Computed values

Formula; Symmetry; Case; experimental value; Functional; Remark; ΔE_f [eV atom⁻¹]
Mo3Se4; No. 166; isolated sheet, thickness 1 layer; -; optB88-vdW; doubtful: it includes the strain energy of another functional's geometry; -0.04
Ta2WVO8; P2/m; -; -; LDA; -; -2.71
S3SeW2; No. 6; -; -; r²SCAN+rVV10; doubtful: it includes the strain energy of another functional's geometry; -0.87
C3Ge3Si8Sn2; No. 156; -; -; r²SCAN; -; 0.51
Se2Sn; No. 122; -; Se2Sn (P-3m1): formation enthalpy = -125 kJ/mol, or -0.432 eV/atom (298 K); PBE; -; -0.31
Pb2MoWO8; I-4; -; -; BLYP; -; -2.06
BiGe2NbSbTa; No. 44; -; -; PET-OMat-S (machine-learned potential); -; -0.13
ReS4W; No. 8; isolated sheet, thickness 1 layer; -; PBEsol; doubtful: it includes the strain energy of another functional's geometry; -0.68
Na4ZnCdS4; I222; -; -; PBEsol; -; -0.94
Ge8S2Se3Te3; No. 6; -; -; LDA; doubtful: it includes the strain energy of another functional's geometry; -0.11
Cs2F6NaSc; No. 225; -; -; PBE; doubtful: it includes the strain energy of another functional's geometry; -3.47
GeLu2O6Ti; No. 146; -; -; RPBE; doubtful: it includes the strain energy of another functional's geometry; -2.74